compound & space group & functional & result \\
\hline
BaRh$_{2}$S$_{6}$ & P$\bar{3}$1m, no. 162 & r2SCAN+SOC & D(E) averaged from about 0.2 eV below to about 0.2 eV above E$_{F}$ 0.471 states/eV per atom \\
B2 IrAl & Pm-3m & PBEsol & mean atomic volume 13.4 Å^3/atom \\